Simulation summary

SCAN+rVV10 gives rhombohedral C3GeSi6 (R3m, no. 160) a density of states within about 0.2 eV of the Fermi energy of 0.145 states/eV per atom.